Q: What does r2SCAN give for the 10 O atoms (those within 4 Å of the defect) at an O vacancy holding one H (charge -1; as H on metal; the missing O was bonded to 2 In and 1 Ga; nearest metals Ga at 1.8 Å, In at 2.2 Å, In at 2.4 Å, Ga at 3.4 Å and Zn at 3.5 Å) in amorphous In-Ga-Zn oxide (In:Ga:Zn = 3:1:2) (remark: not checked against measurements; a learned potential made the glass; it may ionize in a larger cell; metals trap two of the electrons, and in HSE06 such forms are almost never as stable as charge +1; without the cell's charged background, about 0.2 eV higher per unit of positive charge)?
A: The mean initial-state ΔEB(O 1s) relative to the same atoms with no defect is -0.22 eV.

Task: estimate the r2SCAN result for the 13 O atoms (those within 4 Å of the defect) at an O vacancy holding one H (charge +1; as H on metal; the missing O was bonded to 2 In, 1 Ga and 1 Zn; nearest metals In at 2.0 Å, In at 2.2 Å, Zn at 2.5 Å, Ga at 2.8 Å and Zn at 3.6 Å) in amorphous phase of In-Ga-Zn-O with 5:1:3 cation stoichiometry (remark: not checked against measurements; a learned potential made the glass; the structure isn't a minimum in HSE06; without the cell's charged background, about 0.2 eV higher per unit of positive charge).
Answer: mean initial-state ΔEB(O 1s) relative to the same atoms with no defect 0.11 eV

Task: estimate the r2SCAN result for the 11 non-hydroxyl O atoms (those within 4 Å of the defect) at interstitial H (charge +1; as a hydroxyl; nearest metals Zn at 2.4 Å, Zn at 2.5 Å, In at 2.6 Å, Ga at 2.9 Å and In at 3.0 Å) in InGaZnO4 (amorphous, quench rate = 3 K/ps) (remark: not checked against measurements; a learned potential made the glass; includes a lasting rearrangement of the glass; without the cell's charged background, about 0.2 eV higher per unit of positive charge).
Answer: mean initial-state ΔEB(O 1s) relative to the same atoms with no defect 0.15 eV

Q: What does PBEsol on HSE06 geometries give for the model's 59 O atoms bonded to two Si in the amorphous SiO2 in a stack of SiO2 on 4H-SiC(0001) and (000-1) (model 2) (remark: atoms' shifts narrowly missed their lab check; one small model of the interface)?
A: The mean O 1s chemical shift (initial state) from the average binding energy in the bulk-like region of the amorphous SiO2 is -0.01 eV, the lowest initial-state shift ΔEB of the O 1s level relative to its mean in the interior of the amorphous SiO2 is -0.48 eV and the maximum initial-state O 1s core-level shift relative to the mean line inside the amorphous SiO2 is 0.29 eV.

Task: estimate the PBEsol on r2SCAN geometries result for the model's 82 O atoms bonded to two Si in the amorphous SiO2 in a stack of amorphous SiO2 capacitor with TaN(001) electrodes and 4.0 excess O atoms per nm² (remark: atoms' shifts narrowly missed their lab check; one small model of the interface; the shift's zero is unsure by a few tenths of an eV).
Answer: site-averaged initial-state O 1s XPS shift relative to the mean line 3 to 5.5 Å away from the metal in amorphous SiO2 -0.08 eV, lowest O 1s binding energy shift without final-state screening, with zero at the mean line in amorphous SiO2 at a distance of 3 to 5.5 Å from the metal -0.67 eV and maximum initial-state O 1s core-level shift relative to the mean line in amorphous SiO2 3 to 5.5 Å from the metal 0.51 eV

Task: estimate the r2SCAN result for the 11 O atoms (those within 4 Å of the defect) at an O vacancy (charge 0; the missing O was bonded to 4 In; nearest metals In at 1.8 Å, In at 2.0 Å, In at 2.6 Å, In at 3.0 Å and In at 3.7 Å) in amorphous-phase In2O3 (remark: not checked against measurements; a learned potential made the glass; it may ionize in a larger cell).
Answer: mean initial-state ΔEB(O 1s) relative to the same atoms with no defect 0.05 eV

Task: estimate the r2SCAN result for the 10 O atoms (those within 4 Å of the defect) at an O vacancy (charge 0; the missing O was bonded to 2 In and 1 Zn; nearest metals In at 1.6 Å, In at 2.3 Å, Ga at 2.8 Å, Zn at 2.9 Å and Ga at 3.4 Å) in amorphous In-Ga-Zn oxide (In:Ga:Zn = 3:2:1) (remark: not checked against measurements; a learned potential made the glass).
Answer: mean initial-state ΔEB(O 1s) relative to the same atoms with no defect 0.12 eV

Q: What does r2SCAN give for the 10 O atoms (those within 4 Å of the defect) at an O vacancy holding one H (charge -1; as H on metal; the missing O was bonded to 1 In, 1 Ga and 1 Zn; nearest metals Ga at 1.8 Å, Zn at 2.1 Å, In at 2.7 Å, In at 3.0 Å and Zn at 3.0 Å) in amorphous In-Ga-Zn oxide (In:Ga:Zn = 5:1:6) (remark: not checked against measurements; a learned potential made the glass; it may ionize in a larger cell; metals trap two of the electrons, and in HSE06 such forms are almost never as stable as charge +1; includes a lasting rearrangement of the glass; without the cell's charged background, about 0.2 eV higher per unit of positive charge)?
A: The mean initial-state ΔEB(O 1s) relative to the same atoms with no defect is 0.06 eV.